Compound & Space group & Case & Theory & Result \\
\hline
PtNiSi$_{2}$ & Pmc2$_{1}$ & [100], [010] shear strain component = +4.5% & DFT-PBEsol & mean nearest-neighbour (NN) spacing 2.310 angstrom; shortest center-to-vertex distance in the Si coordination polyhedron 2.280 angstrom; distance from Si to its farthest first-shell neighbor 2.811 angstrom \\
SrGaNO$_{2}$ & P4/mmm & - & PET-OMat-S (machine-learned potential) & minimum optical phonon frequency ω$_{min}$ at the Γ point (imaginary modes negative) 75.08 cm-1 \\